formula	system	method	remark	result
a free-standing (001) film of 6 cation layers cut from anatase (I41/amd) TiO2	2×2 cell, with 3 H2O taken up on each face per 57 Å² cell	PBEsol on r²SCAN+rVV10 geometries	not checked against measurements; sensitive to the arrangement of H	absolute difference in E_vac between the top and bottom surfaces 0.00 eV
slab model of the tetragonal Hf0.5Zr0.5O2 (100) surface (P42/nmc, free-standing, 8 cation layers)	indexed with a = 3.6 Å, b = 3.6 Å, c = 5.2 Å, alternating Hf/Zr layers, coverage of 3 H2O per 37 Å² surface cell on each side	r²SCAN on r²SCAN+rVV10 geometries	not checked against measurements; it may have no barrier to the lower form; some molecules are loosely bound and turn easily; sensitive to the arrangement of H; only metastable	absolute difference in E_vac between the top and bottom surfaces 0.01 eV
unsupported monoclinic θ-Al2O3(100) film (C2/m, 6 cation layers)	Miller indices referred to a 11.8 × 2.9 × 5.6 Å cell, 2×1 surface cell, 2 HCl adsorbed per 33 Å² cell on each surface	r²SCAN on r²SCAN+rVV10 geometries	not checked against measurements; some molecules are loosely bound and turn easily; sensitive to the arrangement of H	absolute difference in E_vac between the top and bottom surfaces 0.00 eV
a free-standing (001) film of 2 cation layers cut from tetragonal (P42/nmc) HfO2	indexed on a 3.6 × 3.6 × 5.2 Å cell, with 2 H2O taken up on each face per 25 Å² cell	HSE06 on r²SCAN+rVV10 geometries	not checked against measurements; the film left that phase as it relaxed, and what it became depends on the search; sensitive to the arrangement of H	absolute difference in E_vac between the top and bottom surfaces 0.01 eV
slab model of the tetragonal ZrO2 (001) surface (P42/nmc, free-standing, 6 cation layers)	indexing cell 3.6 Å × 3.6 Å × 5.2 Å, HF uptake of 1 per 26 Å² per side	LDA on r²SCAN+rVV10 geometries	not checked against measurements; the film left that phase as it relaxed, and what it became depends on the search; sensitive to the arrangement of H	absolute difference in E_vac between the top and bottom surfaces 0.00 eV
a free-standing (01-11) film of 6 cation layers cut from hexagonal (P-3m1) La2O3	indexed on a 3.9 × 3.9 × 6.1 Å cell, 2×1 cell, with 1 NH3 taken up on each face per 55 Å² cell	LDA on r²SCAN+rVV10 geometries	not checked against measurements; sensitive to the arrangement of H	absolute difference in E_vac between the top and bottom surfaces 0.00 eV
unsupported (10-10) nanosheet of 6 cation layers taken from the wurtzite polymorph of ZnO (P6_3mc)	1 adsorbed H2O per face in a 2×1 cell (34 Å²)	r²SCAN+rVV10	not checked against measurements; sensitive to the arrangement of H	absolute difference in E_vac between the top and bottom surfaces 0.02 eV; ΔIP vs. bare film (bulk VBM reference, mean of both surfaces) -0.35 eV
unsupported (-201) thin film of β-phase (C2/m) Ga2O3 with a thickness of 6 cation layers	Miller indices referred to a 12.2 × 3.0 × 5.8 Å cell, 2×1 surface cell, 2 HCl adsorbed per 45 Å² cell on each surface	r²SCAN on r²SCAN+rVV10 geometries	not checked against measurements; sensitive to the arrangement of H	absolute difference in E_vac between the top and bottom surfaces 0.00 eV